Calculated properties

formula & space group & functional & result \\
\hline
Ga$_4$Co$_8$Fe$_3$Mn & R-3m & r2SCAN meta-GGA & Mn 3d projected DOS at the Fermi level (states/eV per Mn atom) 0.42; Fe 3d projected DOS at the Fermi level (states/eV per Fe atom) 0.13; Co 3d projected DOS at the Fermi level (states/eV per Co atom) 0.58; Ga 4s projected DOS at the Fermi level (states/eV per Ga atom) 0.025; Ga 4p projected DOS at the Fermi level (states/eV per Ga atom) 0.17 \\
Ga$_{11}$In$_3$ & Immm & r2SCAN meta-GGA & In 5s projected DOS at the Fermi level (states/eV per In atom) 0.16; In 5p projected DOS at the Fermi level (states/eV per In atom) 0.24; Ga 4s projected DOS at the Fermi level (states/eV per Ga atom) 0.094; Ga 4p projected DOS at the Fermi level (states/eV per Ga atom) 0.28 \\
Ca2Co2GaC & Immm & r2SCAN meta-GGA & Ca 3d projected DOS at the Fermi level (states/eV per Ca atom) 0.15; Co 3d projected DOS at the Fermi level (states/eV per Co atom) 0.64; Ga 4s projected DOS at the Fermi level (states/eV per Ga atom) 0.026; Ga 4p projected DOS at the Fermi level (states/eV per Ga atom) 0.44; C 2p projected DOS at the Fermi level (states/eV per C atom) 0.25 \\
PtPd$_4$La$_2$Ge$_3$ & P-4m2 & r2SCAN meta-GGA & La 5d projected DOS at the Fermi level (states/eV per La atom) 0.62; La 4f projected DOS at the Fermi level (states/eV per La atom) 0.093; Pd 4d projected DOS at the Fermi level (states/eV per Pd atom) 0.30; Pt 5d projected DOS at the Fermi level (states/eV per Pt atom) 0.41; Ge 4s projected DOS at the Fermi level (states/eV per Ge atom) 0.049; Ge 4p projected DOS at the Fermi level (states/eV per Ge atom) 0.61 \\
IrLaSi$_3$ & I4mm & r2SCAN meta-GGA & La 5d projected DOS at the Fermi level (states/eV per La atom) 0.23; La 4f projected DOS at the Fermi level (states/eV per La atom) 0.11; Ir 5d projected DOS at the Fermi level (states/eV per Ir atom) 0.27; Si 3p projected DOS at the Fermi level (states/eV per Si atom) 0.22 \\
Mo$_2$TaTe$_2$Se$_4$ & P3m1 & r2SCAN+rVV10 & Ta 5d projected DOS at the Fermi level (states/eV per Ta atom) 0.75; Mo 4d projected DOS at the Fermi level (states/eV per Mo atom) 0.008; Te 5s projected DOS at the Fermi level (states/eV per Te atom) 0.001; Te 5p projected DOS at the Fermi level (states/eV per Te atom) 0.28; Se 4p projected DOS at the Fermi level (states/eV per Se atom) 0.004 \\
AlNiY & Pbcm & r2SCAN meta-GGA & Y 4d projected DOS at the Fermi level (states/eV per Y atom) 0.83; Ni 3d projected DOS at the Fermi level (states/eV per Ni atom) 0.43; Al 3p projected DOS at the Fermi level (states/eV per Al atom) 0.46 \\
MgPt9Sn2 & P4/mmm & r2SCAN meta-GGA & Pt 5d projected DOS at the Fermi level (states/eV per Pt atom) 0.69; Sn 5s projected DOS at the Fermi level (states/eV per Sn atom) 0.041; Sn 5p projected DOS at the Fermi level (states/eV per Sn atom) 0.089 \\
IrTa$_8$Ti$_2$ & C2/m & r2SCAN meta-GGA & Ti 3d projected DOS at the Fermi level (states/eV per Ti atom) 1.50; Ta 5d projected DOS at the Fermi level (states/eV per Ta atom) 0.89; Ir 5d projected DOS at the Fermi level (states/eV per Ir atom) 0.24 \\
Ga$_2$AuSc$_8$ & C2/m & r2SCAN meta-GGA & Sc 3d projected DOS at the Fermi level (states/eV per Sc atom) 0.79; Au 5d projected DOS at the Fermi level (states/eV per Au atom) 0.15; Ga 4s projected DOS at the Fermi level (states/eV per Ga atom) 0.012; Ga 4p projected DOS at the Fermi level (states/eV per Ga atom) 0.16 \\
ScCu4Zn2 & I4/mmm & r2SCAN meta-GGA & Sc 3d projected DOS at the Fermi level (states/eV per Sc atom) 1.26; Cu 3d projected DOS at the Fermi level (states/eV per Cu atom) 0.097; Zn 3d projected DOS at the Fermi level (states/eV per Zn atom) 0.010 \\
Al$_3$ZnAg$_4$ & I4/mmm & r2SCAN meta-GGA & Ag 4d projected DOS at the Fermi level (states/eV per Ag atom) 0.067; Zn 3d projected DOS at the Fermi level (states/eV per Zn atom) 0.008; Al 3p projected DOS at the Fermi level (states/eV per Al atom) 0.32 \\
RuCoLa$_4$ & P2$_1$/c & r2SCAN meta-GGA & La 5d projected DOS at the Fermi level (states/eV per La atom) 0.65; La 4f projected DOS at the Fermi level (states/eV per La atom) 0.058; Co 3d projected DOS at the Fermi level (states/eV per Co atom) 0.24; Ru 4d projected DOS at the Fermi level (states/eV per Ru atom) 0.16 \\
Pd4Ag2Au5 & P-1 & r2SCAN meta-GGA & Pd 4d projected DOS at the Fermi level (states/eV per Pd atom) 0.32; Ag 4d projected DOS at the Fermi level (states/eV per Ag atom) 0.044; Au 5d projected DOS at the Fermi level (states/eV per Au atom) 0.079 \\
Pd$_{14}$NiSb & Amm2 & r2SCAN meta-GGA & Ni 3d projected DOS at the Fermi level (states/eV per Ni atom) 0.95; Pd 4d projected DOS at the Fermi level (states/eV per Pd atom) 1.07; Sb 5s projected DOS at the Fermi level (states/eV per Sb atom) 0.090; Sb 5p projected DOS at the Fermi level (states/eV per Sb atom) 0.24 \\
Al$_5$PdIrSr & Imm2 & r2SCAN meta-GGA & Sr 4d projected DOS at the Fermi level (states/eV per Sr atom) 0.37; Ir 5d projected DOS at the Fermi level (states/eV per Ir atom) 0.47; Pd 4d projected DOS at the Fermi level (states/eV per Pd atom) 0.15; Al 3p projected DOS at the Fermi level (states/eV per Al atom) 0.35 \\
AlMgLa & P6$_3$/mmc & r2SCAN meta-GGA & La 5d projected DOS at the Fermi level (states/eV per La atom) 0.42; La 4f projected DOS at the Fermi level (states/eV per La atom) 0.043; Al 3p projected DOS at the Fermi level (states/eV per Al atom) 0.26 \\
SnAu$_4$Ag$_3$ & I4/mmm & r2SCAN meta-GGA & Ag 4d projected DOS at the Fermi level (states/eV per Ag atom) 0.040; Au 5d projected DOS at the Fermi level (states/eV per Au atom) 0.071; Sn 5s projected DOS at the Fermi level (states/eV per Sn atom) 0.081; Sn 5p projected DOS at the Fermi level (states/eV per Sn atom) 0.48 \\
Al$_3$TaTi$_4$ & P4/mmm & r2SCAN meta-GGA & Ti 3d projected DOS at the Fermi level (states/eV per Ti atom) 0.95; Ta 5d projected DOS at the Fermi level (states/eV per Ta atom) 0.51; Al 3p projected DOS at the Fermi level (states/eV per Al atom) 0.18 \\
NiCo$_3$Cr & P-1 & r2SCAN meta-GGA & Cr 3d projected DOS at the Fermi level (states/eV per Cr atom) 0.79; Co 3d projected DOS at the Fermi level (states/eV per Co atom) 0.78; Ni 3d projected DOS at the Fermi level (states/eV per Ni atom) 0.65 \\
CaBe2Ge2-type Ni$_2$PrAs$_2$ & - & r2SCAN meta-GGA & Pr 5d projected DOS at the Fermi level (states/eV per Pr atom) 0.29; Ni 3d projected DOS at the Fermi level (states/eV per Ni atom) 0.45; As 4s projected DOS at the Fermi level (states/eV per As atom) 0.021; As 4p projected DOS at the Fermi level (states/eV per As atom) 0.21 \\
Bi$_2$PtRh & Pm & r2SCAN meta-GGA & Rh 4d projected DOS at the Fermi level (states/eV per Rh atom) 0.58; Pt 5d projected DOS at the Fermi level (states/eV per Pt atom) 0.26; Bi 6s projected DOS at the Fermi level (states/eV per Bi atom) 0.047; Bi 6p projected DOS at the Fermi level (states/eV per Bi atom) 0.37 \\
Sn$_5$Ni$_3$Sb & P2/m & r2SCAN meta-GGA & Ni 3d projected DOS at the Fermi level (states/eV per Ni atom) 0.27; Sn 5s projected DOS at the Fermi level (states/eV per Sn atom) 0.055; Sn 5p projected DOS at the Fermi level (states/eV per Sn atom) 0.40; Sb 5s projected DOS at the Fermi level (states/eV per Sb atom) 0.045; Sb 5p projected DOS at the Fermi level (states/eV per Sb atom) 0.40 \\
AgCu$_2$La$_3$ & P4/mmm & r2SCAN meta-GGA & La 5d projected DOS at the Fermi level (states/eV per La atom) 0.95; La 4f projected DOS at the Fermi level (states/eV per La atom) 0.12; Cu 3d projected DOS at the Fermi level (states/eV per Cu atom) 0.12; Ag 4d projected DOS at the Fermi level (states/eV per Ag atom) 0.060 \\